First-principles data

[DFT-r2SCAN] Heusler GaMnCo2, Mg_Co center, 1/16 substitution: substitution energy = 0.78 eV
[DFT-r2SCAN] TlPd2Se3 in P-3m1, Cd_Tl center, 1/6 substitution: substitution energy = 0.33 eV
[MACE-MPA-0 (machine-learned potential)] Zn4Cd4S5Te3 in P3m1, Cl_S center (site 5 of 5), 1/15 substitution: substitution energy = -0.35 eV
[DFT-r2SCAN] Ga3BAs4 in P1, Si_B center, 1/4 substitution: substitution energy = -0.17 eV
[SevenNet-0+D3(BJ) (machine-learned potential)] rutile titania, Y_Ti center, 1/8 substitution (remark: doubtful): substitution energy = 0.90 eV
[PET-OMat-S (machine-learned potential)] ordered Hf0.5Ti0.5Te2 in P-3m1, I_Te center (site 2 of 4), 1/24 substitution (remark: doubtful: it includes the strain energy of another functional's geometry): substitution energy = -0.36 eV
[r2SCAN+D4+SOC] AuLaS2 in Pnnm, N_S center, 1/16 substitution (remark: doubtful: it includes the strain energy of another functional's geometry): substitution energy = 3.20 eV
[r2SCAN+rVV10] MnHf in Fd-3m, Ta_Hf center, 1/12 substitution (remark: doubtful: it includes the strain energy of another functional's geometry): substitution energy = -0.84 eV
[rVV10] VMoS3Se in P1, Nb_Mo center (next to 4 S and 2 Se), 1/4 substitution: substitution energy = -0.50 eV
[DFT-HSE06] Hf3Zn3N in Fd-3m, Ta substituting for Hf, 1 in 12 (remark: doubtful: it includes the strain energy of another functional's geometry): substitution energy = 0.49 eV
[DFT-HSE06] hexagonal molybdenum monophosphide, Zn_Mo center, 1/27 substitution: substitution energy = 3.20 eV
[PET-OMat-S (machine-learned potential)] AgP3O8 in C2/m, Cu_Ag center, 1/4 substitution: substitution energy = 0.20 eV
[DFT-PBEsol] RhTaSi in Pnma, Ti_Ta center, 1/8 substitution: substitution energy = -0.44 eV
[DFT (LDA)] rutile germanium oxide in P42/mnm, Sn_Ge center, 1/16 substitution: substitution energy = 0.37 eV
[r2SCAN+SOC] PtCuSrGe2 in I-4m2, Bi_Ge center, 1/10 substitution (remark: doubtful: it includes the strain energy of another functional's geometry): substitution energy = 0.13 eV
[DFT-PBEsol] Ge2Si13C in Cm, Sn_Si center (site 13 of 13), 1/39 substitution: substitution energy = 0.51 eV
[PET-OMat-S (machine-learned potential)] Hg2Cd3MgTe6 in P1, P_Te center (site 1 of 6), 1/12 substitution: substitution energy = 1.29 eV
[r2SCAN+rVV10] Cd3Mg3S5Se in Pm, Al_Mg center (site 3 of 3), 1/6 substitution: substitution energy = 2.37 eV
[DFT-HSE06] chalcopyrite ZGP, Nb_Zn center, 1/8 substitution (remark: doubtful: it includes the strain energy of another functional's geometry): substitution energy = 1.71 eV
[DFT-r2SCAN] B1 strontia, substitutional vanadium on the Sr site, 1/16 substitution (remark: doubtful: it includes the strain energy of another functional's geometry): substitution energy = 2.84 eV
[DFT-PBEsol] zinc orthosilicate-II, Br_O center, 1/16 substitution: substitution energy = 4.86 eV
[DFT-PBEsol] Pd6SnBi2 in Cm, Al substituting for Sn, 1 in 4: substitution energy = -0.39 eV
[PET-OMat-S (machine-learned potential)] GaTi4C2S in P-6m2, Ge_Ga center, 1/4 substitution: substitution energy = -0.37 eV
[TM] barium acetylide (BaC2) in C2/c, Sr_Ba center, 1/8 substitution (remark: doubtful: it includes the strain energy of another functional's geometry): substitution energy = -0.08 eV
[SevenNet-l3i5 (machine-learned potential)] ordered Ga0.875Al0.125As in Cmm2, Ge_As center (site 1 of 4), 1/16 substitution: substitution energy = 0.80 eV
[DFT-HSE06] spinel V2ZnO4, Pt_V center, 1/8 substitution (remark: not the ground state): substitution energy = 6.32 eV
[DFT-HSE06] TlKCl2 in P4/mmm, Sr_K center, 1/8 substitution (remark: doubtful: it includes the strain energy of another functional's geometry): substitution energy = 0.10 eV
[SG4] Hf2PdSi2 in P4/mbm, Ti substituting for Hf, 1 in 12: substitution energy = 0.24 eV
[DFT-PBEsol] HgCdOSe in Pca21, Cu_Hg center, 1/8 substitution: substitution energy = 0.46 eV
[DFT (LDA)] Ru2B3 in P63/mmc, Zr substituting for Ru, 1 in 16 (remark: doubtful: it includes the strain energy of another functional's geometry): substitution energy = 1.08 eV
[OFR2] Mg3Hg2Se5 in I-4m2, Sb substituting for Se (next to 4 Hg), 1 in 25 (remark: doubtful: it includes the strain energy of another functional's geometry): substitution energy = 1.45 eV
[DFT-r2SCAN] L12 FeNi3 in Pm-3m, Al_Ni center, 1/24 substitution: substitution energy = -0.53 eV